Simulation summary

We ran PBE0-D3(BJ) on gaseous ZrMe (remark: a ground state's spin is unsure) and found that its magnitude of the dipole moment is 0.96 D, its E_HOMO is -4.48 eV, its calculated E_gap (HOMO-LUMO) is 2.81 eV, its zero-point correction is 84.8 kJ/mol, its absolute entropy at 298 K (standard state) is 270 J/(mol K) and its harmonic frequency of the strongest IR band is 494 cm⁻¹.
We ran HSE06 on r²SCAN geometries on a Ga atom (bonded to 4 O; 3.65 Å from the defect) at an O vacancy holding one H (charge +1; as H on metal; the missing O was bonded to 1 In, 1 Ga and 2 Zn; nearest metals Ga at 1.9 Å, In at 2.2 Å, Zn at 2.3 Å, Zn at 2.5 Å and Zn at 3.6 Å) in amorphous InGaZnO4 generated with a cooling rate of 270 K/ps (remark: such values missed their lab check; a learned potential made the glass; includes a lasting rearrangement of the glass) and found that its C_Q(⁷¹Ga) is -16.9 MHz.